Computed values

At the r2SCAN level, Rb₂CaF₄ [I4/mmm] shows a magnitude of the Ca quadrupole coupling constant of 0.037 MHz and a highest NQR transition frequency for Ca of 0.008 MHz. At the r²SCAN+U+rVV10 level, MoC₃OS₂Cl₇ [Pc] shows a magnitude of the O quadrupole coupling constant of 0.925 MHz and a highest NQR transition frequency for O of 0.268 MHz. At the r2SCAN level, Zr₂Cu₂Ag [P4/mbm] shows a magnitude of the Cu quadrupole coupling constant of 9.15 MHz, a highest NQR transition frequency for Cu of 5.24 MHz, a silver electric field gradient (Vzz) of 11.0 ×10²¹ V/m² and an EFG asymmetry parameter η at the Ag site of 0.00. At the r²SCAN+U level, AlCrIrO₆ [P4₂nm] shows a magnitude of the Cr quadrupole coupling constant of 10.0 MHz and a highest NQR transition frequency for Cr of 5.43 MHz. According to r2SCAN, CaScZrIr₂ [I4̄m2] has a magnitude of the Sc quadrupole coupling constant of 11.9 MHz, a highest NQR transition frequency for Sc of 2.54 MHz, a zirconium electric field gradient (Vzz) of 5.02 ×10²¹ V/m², an EFG asymmetry parameter η at the Zr site of 0.00, a magnitude of the Zr quadrupole coupling constant of 21.3 MHz and a highest NQR transition frequency for Zr of 6.40 MHz. At the r²SCAN+U level, CsNpNbO₆ [Imma] shows a magnitude of the Nb quadrupole coupling constant of 63.9 MHz and a highest NQR transition frequency for Nb of 10.6 MHz. At the r²SCAN+U level, Sr₅Cr₃O₁₂Cl [P6₃] shows a magnitude of the Cl quadrupole coupling constant of 5.44 MHz and a highest NQR transition frequency for Cl of 2.72 MHz. According to r2SCAN, SrCu₄Ge₂ [Cmmm] has a magnitude of the Ge quadrupole coupling constant of 48.1 MHz and a highest NQR transition frequency for Ge of 8.02 MHz. According to r2SCAN, TaMn₂B₄ [Immm] has a magnitude of the Mn quadrupole coupling constant of 21.2 MHz and a highest NQR transition frequency for Mn of 6.06 MHz. According to r²SCAN+rVV10, Hg₃GaBr [C2] has a magnitude of the Br quadrupole coupling constant of 149 MHz and a highest NQR transition frequency for Br of 76.2 MHz. At the r2SCAN level, ScPd₄In [C2/m] shows a magnitude of the In quadrupole coupling constant of 36.8 MHz and a highest NQR transition frequency for In of 6.14 MHz. According to r2SCAN, Hf2ZrCo2Si3 [Cmcm] has a magnitude of the Zr quadrupole coupling constant of 17.2 MHz, a highest NQR transition frequency for Zr of 4.67 MHz, a cobalt electric field gradient (Vzz) of 3.21 ×10²¹ V/m², an EFG asymmetry parameter η at the Co site of 0.72, a magnitude of the Co quadrupole coupling constant of 32.6 MHz and a highest NQR transition frequency for Co of 6.59 MHz.